Calculated properties

Sb4BNAs4 [I-4] was studied in SG4, where its enthalpy of formation equals 0.3 eV/atom.
YCs2SbTe4 [P2/m] was studied in PET-OMat-S (machine-learned potential), where its enthalpy of formation equals -1.0 eV/atom.
AlAg2Y3 [P-3m1] was studied in GAM (remark: doubtful: it includes the strain energy of another functional's geometry), where its enthalpy of formation equals -0.2 eV/atom.
AgNa2RbS2 [Pnnm] was studied in r²SCAN+D3(BJ) (remark: doubtful: it includes the strain energy of another functional's geometry), where its enthalpy of formation equals -1.0 eV/atom.
WZr2Ge2Si4 [C222] was studied in r²SCAN, where its enthalpy of formation equals -0.4 eV/atom.
Within r²SCAN, Re4S4Te3Se [R3m] is found to have an enthalpy of formation of -0.5 eV/atom.
Within PBEsol, beta-Cr2N [P-31m] is found to have an enthalpy of formation of -0.5 eV/atom. Experimentally, Cr2N (P-31m) has a formation enthalpy of -30 kcal/mol (298.15 K).
Within rVV10, Hf2Te2SeS7 [P1] is found to have an enthalpy of formation of -0.8 eV/atom.
NbCu3 [I4/mmm] was studied in LAK (remark: doubtful: it includes the strain energy of another functional's geometry), where its enthalpy of formation equals 0.1 eV/atom.
Ge5Si2C [Cmm2] was studied in MACE-MPA-0 (machine-learned potential), where its enthalpy of formation equals 0.2 eV/atom.
Within PBEsol+D3, SnCaSeO6 [P312] is found to have an enthalpy of formation of -1.5 eV/atom.
ScLa3O [Pm-3m] was studied in HSE06 (remark: doubtful: it includes the strain energy of another functional's geometry), where its enthalpy of formation equals -1.2 eV/atom.